Crystal & Space group & Case & Functional & Remark & Surface energy σ [J m-2] \\
\hline
orthorhombic Ti₅NbAl₆(0 0 1) slab & Immm & 5.9 Å slab & HSEsol & doubtful: it includes the strain energy of another functional's geometry & 2.0 \\
tetragonal In₂BP₃(1 0 0) slab & I-4m2 & 5.6 Å slab & PBEsol & - & 0.7 \\